We ran r²SCAN on Tm2Ru2Sn in C2/c and found that its enthalpy of formation is -0.57 eV atom⁻¹.
We ran r²SCAN on Ca3Zn2Ta2SiO12 in I41/acd and found that its enthalpy of formation is -2.98 eV atom⁻¹.
When Al2Si7C7N2 in P3m1 is calculated with r²SCAN+rVV10, the enthalpy of formation is -0.60 eV atom⁻¹.
When Ag15GaBP15N32 in I-4 is calculated with r²SCANh, the enthalpy of formation is -0.18 eV atom⁻¹.
When stannite Cu2HgSiTe4 in I-42m is calculated with GGA-PBEsol, the enthalpy of formation is -0.08 eV atom⁻¹.
We ran r²SCAN on Hf2Zr2WC5 in P63/mmc and found that its enthalpy of formation is -0.84 eV atom⁻¹.
We ran r²SCAN on Cu2SiSe3 in Cc and found that its enthalpy of formation is -0.34 eV atom⁻¹.
When Cu2WTe4 in I-42m is calculated with r²SCAN, the enthalpy of formation is -0.09 eV atom⁻¹.
When TlGe23Si11O68(AsO4) in P1 is calculated with r²SCAN, the enthalpy of formation is -2.06 eV atom⁻¹.
We ran r²SCAN+rVV10 on Lu2O2Se in P63/mmc and found that its enthalpy of formation is -3.41 eV atom⁻¹.
When EuAg8Hg15Ga8S32 in P-4 is calculated with r²SCAN, the enthalpy of formation is -0.48 eV atom⁻¹.
When SmAgTe2 in Pnma is calculated with r²SCAN+rVV10, the enthalpy of formation is -1.09 eV atom⁻¹.
We ran r²SCAN+rVV10 on α-plumbic oxide and found that its enthalpy of formation is -1.03 eV atom⁻¹. Experimentally, it has a formation enthalpy of -265.77 kJ/mol (α, orthorhombic, 298 K).
We ran r²SCAN+rVV10 on Tl3In3SiS8 in Cc and found that its enthalpy of formation is -0.68 eV atom⁻¹.
We ran r²SCAN on Zr3AsN3 in C2/m and found that its enthalpy of formation is -1.66 eV atom⁻¹.
When YSb3O6 in R-3 is calculated with HSE06, the enthalpy of formation is -1.81 eV atom⁻¹.
We ran r²SCAN+rVV10 on Ca3Mg2As2Te2 in R-3m and found that its enthalpy of formation is -1.48 eV atom⁻¹.
We ran r²SCAN on GaZr4N4 in R3m and found that its enthalpy of formation is -1.62 eV atom⁻¹.
When Sr5Sc12TeSe24 in P1 is calculated with HSEsol, the enthalpy of formation is -1.93 eV atom⁻¹.
When Cs2InRhTe2Se2 in P-3m1 is calculated with r²SCAN+rVV10, the enthalpy of formation is -0.88 eV atom⁻¹.
We ran LDA on Cs6Sc8O15 in C2/m and found that its enthalpy of formation is -3.12 eV atom⁻¹.
We ran r²SCAN on SnV2CS2 in P-3m1 and found that its enthalpy of formation is -0.65 eV atom⁻¹.
When Hf2Zr5InC6Bi in P3m1 is calculated with r²SCAN, the enthalpy of formation is -0.88 eV atom⁻¹.
When ZnInF3 in Pm-3m is calculated with r²SCAN, the enthalpy of formation is -2.24 eV atom⁻¹.